Computed values

reaction AlCpI2* → AlI2* + (Cp)* on Al-terminated Ni2Al3(10-11)
functional: harmonic transition-state theory on RPBE//rev-vdW-DF2
remark: an adsorbate's ring lies on the surface, and has nearly left its metal
decadic logarithm of the forward rate coefficient in s⁻¹ at 200 °C: 6.1
decadic logarithm of the forward rate coefficient in s⁻¹ at 300 °C: 7.3
decadic logarithm of the forward rate coefficient in s⁻¹ at 400 °C: 8.2